compound; space group; theory; mean atomic volume [A^3/atom]
Ni7AuAl4; Pm; HISS; 11.7